{"compound": "ZrNbCAs", "space_group": "P-3m1, #164", "system": "(10-10)-plane biaxial strain: +2.4%", "method": "DFT (LDA)", "calculated band gap Eg [eV]": 0.00}
{"compound": "YCu2Ga2 intermetallic", "space_group": "P4/nmm, #129", "method": "SevenNet-0 (machine-learned potential)", "VRH shear modulus G [GPa]": 19.34, "E_VRH [GPa]": 54.32, "elastic constant C11 [GPa]": 113.4, "elastic constant C12 [GPa]": 84.56, "elastic constant C13 [GPa]": 85.08, "elastic constant C33 [GPa]": 114.7}
{"compound": "Ga5As4Sb", "space_group": "R-3m, #166", "method": "DFT (LDA)", "remark": "doubtful: it includes the strain energy of another functional's geometry", "E_f [eV atom⁻¹]": -0.04}
{"compound": "In4Se5S3", "space_group": "Cm, #8", "system": "Cm ordering, 40% unlike pairs", "method": "DD-RSH-CAM", "calculated band gap Eg [eV]": 1.20}
{"compound": "Ga2SiSe", "space_group": "I-42d", "system": "+3% shear strain between [100] and [001]", "method": "DFT-HSE06", "average nearest-neighbor distance ⟨dNN⟩ [angstrom]": 2.419, "maximum first-shell bond length around gallium [angstrom]": 2.576}
{"compound": "MnB4 (manganese tetraboride)", "space_group": "Immm, #71", "system": "(100)-plane biaxial strain: -1.2%", "method": "PET-OMat-S (machine-learned potential)", "elastic strain energy [meV per atom]": 4.878, "average in-plane stress (σxx + σyy)/2 (tensile > 0) [GPa]": -9.021}
{"compound": "cobalt manganese titanium oxide CoMn2TiO6", "space_group": "R3, #146", "method": "DFT-r2SCAN", "E_f [eV atom⁻¹]": -2.27}
{"compound": "SrCuO2", "space_group": "Cmcm", "system": "+2% uniaxial strain along [010], other dimensions held", "method": "HISS", "largest local spin magnetic moment μ_spin [μ_B]": 0.769, "elastic strain energy [meV per atom]": 2.857, "σ (uniaxial, tension positive) [GPa]": 3.255}
{"compound": "LaAu4Pb3 intermetallic", "space_group": "P4/mmm, #123", "method": "TM", "E_f [eV atom⁻¹]": -0.12}
{"compound": "CrFeIr2 intermetallic", "space_group": "Pmmm, #47", "system": "(001)-plane biaxial strain: +1%", "method": "DFT-r2SCAN", "net magnetic moment μ [μB per atom]": 1.47}
{"compound": "PbPd6Bi intermetallic", "space_group": "P4/mmm, #123", "method": "DFT-PBEsol", "E_f [eV atom⁻¹]": -0.28}
{"compound": "GeIBr2", "space_group": "C2/m, #12", "system": "external pressure of 1 GPa", "method": "GLLB-SC", "me* [mₑ]": 1.11}
{"compound": "Ag2AuCu5", "space_group": "Amm2", "method": "DFT-r2SCAN", "a-axis lattice constant [angstrom]": 3.796, "cell parameter along the b axis [angstrom]": 7.488, "c-axis length [angstrom]": 7.739, "density [g/cc]": 11.03, "average nearest-neighbor distance ⟨dNN⟩ [angstrom]": 2.639, "shortest Cu nearest-neighbour distance [angstrom]": 2.615}
{"compound": "CoPt2Cu", "space_group": "P4/mmm", "method": "DFT-PBEsol", "net magnetic moment μ [μB per atom]": 0.63}
{"compound": "ScTaN2O", "space_group": "P4mm, #99", "method": "DFT (LDA)", "min. optical phonon freq. at Γ (imag. as negative) [cm⁻¹]": 77.91}
{"compound": "SnSi4Ge4C", "space_group": "Cm", "system": "+1.5% biaxial strain in the (100) plane", "method": "DFT-HSE06", "cell volume per atom [Å^3/atom]": 20.4}
{"compound": "Fe4Co3 intermetallic", "space_group": "I4/mmm, #139", "system": "external pressure of 4 GPa", "method": "DFT-PBEsol", "cell volume per atom [Å^3/atom]": 10.8}
{"compound": "cadmium mercury zinc telluride CdHg2ZnTe4", "space_group": "I-4, #82", "method": "Stillinger-Weber (force field)", "min. optical phonon freq. at Γ (imag. as negative) [cm⁻¹]": 59.94}
{"compound": "barium antimonide BaSb", "space_group": "C2/m, #12", "method": "DFT-r2SCAN", "shortest Ba–X distance (X any atom) [angstrom]": 3.510}
{"compound": "MgAgCl3", "space_group": "P21/m", "method": "DFT (LDA)", "remark": "doubtful: it includes the strain energy of another functional's geometry", "E_f [eV atom⁻¹]": -1.41}
{"compound": "GaSb3S2Se2Te2", "space_group": "Cm, #8", "method": "rev-vdW-DF2", "cell volume per atom [Å^3/atom]": 27.2}
{"compound": "Cu2AgSn6 intermetallic", "space_group": "C2/m, #12", "system": "at the lattice parameters of Au2AgSn6", "method": "DFT-r2SCAN", "average nearest-neighbor distance ⟨dNN⟩ [angstrom]": 2.823, "average Cu-site bond length (9 nearest neighbors) [angstrom]": 2.847}
{"compound": "neptunium iridium silicide NpIr2Si2", "space_group": "P4/nmm, #129", "system": "[001] axis strained uniaxially by +2.25%", "method": "DFT-HSE06", "remark": "not the ground state", "calculated band gap Eg [eV]": 0.00}
{"compound": "iron silicide Fe5Si", "space_group": "Cmmm, #65", "method": "DFT-PBEsol", "net magnetic moment μ [μB per atom]": 1.46}